Calculated properties

According to r2SCAN meta-GGA, Cu2HgGeSe3S (Cm) has a V/N of 22.3 Å³/atom.
At the r2SCAN meta-GGA level, the (120) Sm₂Ta₃O₈S₂ surface (Pbam) (remark: may be polar) shows a surface energy σ of 1.14 J m-2.
According to r2SCAN meta-GGA, MgZnSeS (R3m) has a volumetric mass density of 3.67 g/cm^3, a decomposition energy ΔEd (compound minus competing phases) of 25 meV atom⁻¹ and a cohesive energy of 3.40 eV atom⁻¹.
According to r2SCAN+U, Cu₄GaAl₇O₁₆ (P2/m) has a V/N of 9.4 Å³/atom.
At the r2SCAN meta-GGA level, Sr3OTe2 (C2/c) shows a shear modulus G of 21 GPa and a Young's modulus of elasticity of 52 GPa.
At the RPBE level, the (112̄4) CaSmGa surface (P6₃/mmc) shows a DFT-RPBE adsorption energy E_ads of N of -1.79 eV.
According to r2SCAN+rVV10, Nb₃Se₂ (I4/mmm) has a volumetric mass density of 7.42 g/cm^3, a decomposition energy ΔEd (compound minus competing phases) of 22 meV atom⁻¹, a cohesive energy of 5.87 eV atom⁻¹ and a density of states at the Fermi level of 0.37 per eV per atom.
According to r2SCAN meta-GGA, Li₂Cr₂O₇ (C2/c) has a V/N of 12.9 Å³/atom.
According to r2SCAN meta-GGA, YAlGe (Cmcm) has a total magnetic moment per atom of 0.00 μB/atom.
According to r2SCAN meta-GGA, K₄Au₈Ga (C2/m) has a volumetric mass density of 9.15 g/cm^3, a decomposition energy ΔEd (compound minus competing phases) of -28 meV atom⁻¹, a cohesive energy of 2.97 eV atom⁻¹ and a density of states at the Fermi level of 0.23 per eV per atom.
At the r2SCAN meta-GGA level, Mn3CoSi4 (R3) shows a total magnetic moment per atom of 0.78 μB/atom.
At the RPBE level, the (010) surface of Sr3Pd3In (Cmcm) shows a DFT-RPBE adsorption energy E_ads of H of -0.24 eV.
At the the study of adsorption in HSE06 (starting from r2SCAN's structures) level, the (0001) hcp Hf surface (P6₃/mmc) shows an energy of oxygen adsorption with the Heyd–Scuseria–Ernzerhof (HSE06) functional of -3.52 eV, an energy of sulfur adsorption with the Heyd–Scuseria–Ernzerhof (HSE06) functional of -3.51 eV and an oxygen adsorption energy minus sulfur adsorption energy with the HSE06 hybrid functional of -0.002 eV.
According to HSE06 hybrid DFT, Li₅GaGe₂O₈ (Cc) has a total magnetic moment per atom of 0.00 μB/atom.
At the r2SCAN meta-GGA level, Ba₂O(SO₄) (P2₁/c) shows a bulk modulus K of 44 GPa.
According to HSE06 hybrid DFT, kesterite-type Cu₂MgSnSe₄ has a p-type Fermi surface complexity factor calculated with the HSE06 hybrid functional of 1.8, a smallest principal hole effective mass (HSE06) of 0.79 m_e, a maximum effective mass of holes over all directions with the HSE06 hybrid functional of 0.79 m_e, a smallest HSE06-calculated vertical energy distance from the hole band to the next band near the VB edge of 0.00 eV, an assured HSE06 complexity factor for holes of 1.8 and an assured m*_DOS,h (HSE06) of 1.16 m_e.